P4_2/mnm MgF2(100) with a R-3m KLaO2(10-14) overlayer / r2SCAN+rVV10 with HSE06 band edges / valence band offset (KLaO2 relative to MgF2) 5.31 eV / conduction band offset (KLaO2 relative to MgF2) 0.810 eV
Pm-3m SrTiO3(110) with a F-43m SiGe(110) overlayer / r2SCAN+rVV10 with HSE06 band edges / valence band offset (SiGe relative to SrTiO3) 3.26 eV / conduction band offset (SiGe relative to SrTiO3) 0.935 eV
P-4m2 AlInP2(100) [zincblende (110)] on C2/c V2Se9(110) / r2SCAN+rVV10 with HSE06 band edges / valence band offset (AlInP2 relative to V2Se9) 0.169 eV / conduction band offset (AlInP2 relative to V2Se9) 0.823 eV
Fm-3m LiCl(100) on P2/c InNbO4(110), fit 2 / r2SCAN+rVV10 with HSE06 band edges / valence band offset (LiCl relative to InNbO4) 0.867 eV / conduction band offset (LiCl relative to InNbO4) 3.89 eV
R-3c Ga2O3(10-11) with a Fm-3m TmN(100) overlayer / r2SCAN+rVV10 with HSE06 band edges (remark: 4f levels left out) / valence band offset (TmN relative to Ga2O3) 2.37 eV / conduction band offset (TmN relative to Ga2O3) -1.33 eV
P-4m2 InGaSb2(100) [zincblende (110)] on Pnma GdScO3(100) / r2SCAN+rVV10 with HSE06 band edges (remark: 4f levels left out) / valence band offset (InGaSb2 relative to GdScO3) 3.31 eV / conduction band offset (InGaSb2 relative to GdScO3) -2.86 eV
P63mc AlN(10-10) on I-4 InPS4(100) / r2SCAN+rVV10 with HSE06 band edges / valence band offset (AlN relative to InPS4) -0.689 eV / conduction band offset (AlN relative to InPS4) 1.49 eV
Fm-3m CaTe(100) with an I4_1/a CaWO4(001) overlayer / r2SCAN+rVV10 with HSE06 band edges / valence band offset (CaWO4 relative to CaTe) -4.16 eV / conduction band offset (CaWO4 relative to CaTe) -0.606 eV
P4/nmm SrTiN2(001) on Fd-3m Si(111), fit 3 / r2SCAN+rVV10 with HSE06 band edges / valence band offset (SrTiN2 relative to Si) -0.351 eV / conduction band offset (SrTiN2 relative to Si) 0.451 eV
Pnma TcP3(100) on F-43m InAs(100) / r2SCAN+rVV10 with HSE06 band edges / valence band offset (TcP3 relative to InAs) -0.177 eV / conduction band offset (TcP3 relative to InAs) 0.482 eV
P3_121 Se(10-10) with a P6_3mc AlN(10-10) overlayer / r2SCAN+rVV10 with HSE06 band edges / valence band offset (AlN relative to Se) -1.48 eV / conduction band offset (AlN relative to Se) 2.59 eV
R3m GeTe(11-20) with an I-42d CuAlS2(110) overlayer / r2SCAN+rVV10 with HSE06 band edges / valence band offset (CuAlS2 relative to GeTe) -0.781 eV / conduction band offset (CuAlS2 relative to GeTe) 1.65 eV
Fd-3m Si(111) with a C2/m ZnV2O6(001) overlayer, fit 4 / r2SCAN+rVV10 with HSE06 band edges / valence band offset (ZnV2O6 relative to Si) -2.58 eV / conduction band offset (ZnV2O6 relative to Si) -0.109 eV
Fm-3m SrS(100) with a Fm-3m BaS(100) overlayer / r2SCAN+rVV10 with HSE06 band edges / valence band offset (BaS relative to SrS) 0.0938 eV / conduction band offset (BaS relative to SrS) -0.257 eV
P6_3/mmc WSe2(0001) with an Immm Li2PdO2(011) overlayer / r2SCAN+rVV10 with HSE06 band edges / valence band offset (Li2PdO2 relative to WSe2) -0.297 eV / conduction band offset (Li2PdO2 relative to WSe2) 1.53 eV
P2_1/c LaTaO4(001) with a Pm-3m PbTiO3(110) overlayer, fit 2 / r2SCAN+rVV10 with HSE06 band edges / valence band offset (PbTiO3 relative to LaTaO4) 0.737 eV / conduction band offset (PbTiO3 relative to LaTaO4) -1.55 eV
Fm-3m SnF3(111) on R-3m Ba3Nb2O8(0001) / r2SCAN+rVV10 with HSE06 band edges / valence band offset (SnF3 relative to Ba3Nb2O8) 0.511 eV / conduction band offset (SnF3 relative to Ba3Nb2O8) -1.71 eV
R-3m BaGeF6(10-10) with a R-3m RbLuO2(10-14) overlayer / r2SCAN+rVV10 with HSE06 band edges / valence band offset (RbLuO2 relative to BaGeF6) 5.55 eV / conduction band offset (RbLuO2 relative to BaGeF6) 2.16 eV
I-42d CuGaS2(110) with a R-3m RbLaS2(10-14) overlayer / r2SCAN+rVV10 with HSE06 band edges / valence band offset (RbLaS2 relative to CuGaS2) -1.10 eV / conduction band offset (RbLaS2 relative to CuGaS2) 0.149 eV
Pn-3m Cu2O(111) with a Pmc2_1 AlInN2(100) [wurtzite (11-20)] overlayer / r2SCAN+rVV10 with HSE06 band edges / valence band offset (AlInN2 relative to Cu2O) -0.587 eV / conduction band offset (AlInN2 relative to Cu2O) -0.0243 eV
Fm-3m RbCl(100) with a C2/m Al2O3(100) overlayer / r2SCAN+rVV10 with HSE06 band edges / valence band offset (Al2O3 relative to RbCl) -0.446 eV / conduction band offset (Al2O3 relative to RbCl) -0.100 eV
P3_221 SiO2(10-10) with a P6_3mc AlN(11-20) overlayer / r2SCAN+rVV10 with HSE06 band edges / valence band offset (AlN relative to SiO2) 2.52 eV / conduction band offset (AlN relative to SiO2) 0.302 eV
P21/c Ba3P14(010) on Pmn21 Cu2CdSiS4(110) / r2SCAN+rVV10 with HSE06 band edges / valence band offset (Ba3P14 relative to Cu2CdSiS4) -0.224 eV / conduction band offset (Ba3P14 relative to Cu2CdSiS4) -0.147 eV
Fddd Ag2SeO4(001) with a P6_3/mmc InGaO3(0001) overlayer / r2SCAN+rVV10 with HSE06 band edges / valence band offset (InGaO3 relative to Ag2SeO4) -0.0878 eV / conduction band offset (InGaO3 relative to Ag2SeO4) 1.17 eV
I-42d CuGaSe2(101) with a Cmme Pb2OClF(001) overlayer / r2SCAN+rVV10 with HSE06 band edges / valence band offset (Pb2OClF relative to CuGaSe2) -1.75 eV / conduction band offset (Pb2OClF relative to CuGaSe2) 0.219 eV
P6_3mc GaN(11-20) with a R-3c Ga2O3(01-12) overlayer / r2SCAN+rVV10 with HSE06 band edges / valence band offset (Ga2O3 relative to GaN) -1.66 eV / conduction band offset (Ga2O3 relative to GaN) -0.222 eV; vs experiment: the interface of GaN with Ga2O3: valence band offset 1.4 eV (GaN's edge is the higher, polycrystalline Ga2O3, by oxidation, XPS Kraut method), conduction band offset 0.3 eV (Ga2O3's edge is the higher, electron-beam evaporated Ga2O3, XPS)
P63/mmc WSe2(0001) on P21/m ZrS3(001) / r2SCAN+rVV10 with HSE06 band edges / valence band offset (WSe2 relative to ZrS3) 1.50 eV / conduction band offset (WSe2 relative to ZrS3) 0.949 eV
P4mm BaTiO3(210) on Fm-3m Li3Sb(111) / r2SCAN+rVV10 with HSE06 band edges / valence band offset (BaTiO3 relative to Li3Sb) -3.38 eV / conduction band offset (BaTiO3 relative to Li3Sb) -1.12 eV
C2/c BiVO4(110) with a C2/m ZnV2O6(001) overlayer / r2SCAN+rVV10 with HSE06 band edges / valence band offset (ZnV2O6 relative to BiVO4) -0.0332 eV / conduction band offset (ZnV2O6 relative to BiVO4) 0.412 eV
P6_3mc ZnO(10-10) with a P2_1/c HfO2(10-1) overlayer / r2SCAN+rVV10 with HSE06 band edges / valence band offset (HfO2 relative to ZnO) -0.210 eV / conduction band offset (HfO2 relative to ZnO) 2.93 eV; vs experiment: the interface of HfO2 with ZnO: conduction band offset 2.29 eV (HfO2's edge is the higher)
P2/c GdTaO4(010) with a R-3m Ba2NF(0001) overlayer / r2SCAN+rVV10 with HSE06 band edges (remark: 4f levels left out) / valence band offset (Ba2NF relative to GdTaO4) 3.83 eV / conduction band offset (Ba2NF relative to GdTaO4) 0.0631 eV
Fm-3m LiCl(100) on P63mc AlN(10-10) / r2SCAN+rVV10 with HSE06 band edges / valence band offset (LiCl relative to AlN) -1.85 eV / conduction band offset (LiCl relative to AlN) 0.399 eV